DFT results

crystal & space group & case & method & remark & result \\
\hline
RuTiAl intermetallic & I4mm, No. 107 & +2.25% shear, axes [110] and [001] & HSE06 & - & electronic DOS in a window of about ±0.2 eV centered on the Fermi energy 0.174 states/eV per atom; degree of spin polarisation around E_F 94.66 %; maximum local spin moment 0.691 μB \\
ordered Mg₀.₅Zn₀.₅Sr & Fm3̄m, No. 225 & with the lattice vectors of MgLa₂Zn & HSE06 & - & electronic DOS in a window of about ±0.2 eV centered on the Fermi energy 0.593 states/eV per atom; Fermi-surface average of v_F 5.576 10⁵ m/s \\
lanthanum tin germanide (LaSn₂Ge₂) & P3̄m1, No. 164 & with the lattice vectors of LaGa₂Ge₂ & optB88-vdW & - & electronic DOS in a window of about ±0.2 eV centered on the Fermi energy 0.596 states/eV per atom \\
ZnSc₂Hf intermetallic & P4/mmm, No. 123 & with the lattice vectors of MgSc₂Hf & HSE06 & - & electronic DOS in a window of about ±0.2 eV centered on the Fermi energy 0.643 states/eV per atom; Fermi-surface average of v_F 3.331 10⁵ m/s \\
nickel copper antimonide (NiCuSb₂) & P3̄m1, No. 164 & - & SCAN+rVV10 & - & electronic DOS in a window of about ±0.2 eV centered on the Fermi energy 0.356 states/eV per atom; Fermi-surface average of v_F 7.800 10⁵ m/s \\
ZrRhAu₂ intermetallic & P4/mmm, No. 123 & - & PBEsol & - & electronic DOS in a window of about ±0.2 eV centered on the Fermi energy 1.041 states/eV per atom; Fermi-surface average of v_F 2.348 10⁵ m/s \\
Mg2Ga & P-62m & on the lattice of Mg2Si & TPSS & doubtful & electronic DOS in a window of about ±0.2 eV centered on the Fermi energy 0.508 states/eV per atom \\
strontium barium copper arsenide (SrBaCu₂As₂) & P3̄m1, No. 164 & - & TM & - & electronic DOS in a window of about ±0.2 eV centered on the Fermi energy 0.163 states/eV per atom \\